DFT results

| Crystal | Space group | System | Functional | Remark | Result |
|---|---|---|---|---|---|
| wurtzite GaN | P63mc, no. 186 | complex of a sulfur atom occupying a nitrogen lattice site and a native nitrogen interstitial (S_{N}–N_{i}), charge 0, Cs symmetry, local vibrational mode: the 3rd highest of 4, an asymmetric Ga-S-Ga stretch, in a phonon gap | r²SCAN | its lab check passed, but had no case like this | harmonic frequency shift Δω for ³⁴S relative to ³²S at the defect's sulfur site -9.7 cm^-1 |
| 4H-SiC | P63mc | C on Si's site next to Sc on Si's site, 4H polytype, charge 0, Cs symmetry, local vibrational mode: the 4th highest of 4, mostly of atoms other than the defect's C, in a phonon gap | r²SCAN | its lab check passed, but had no case like this | change in harmonic wavenumber when the defect's carbon-12 atom is replaced by carbon-13 -2.0 cm^-1; harmonic isotope shift ν(¹³C) − ν(¹²C) for one C neighbor 1.42 Å from the defect's C -11.8 cm^-1 |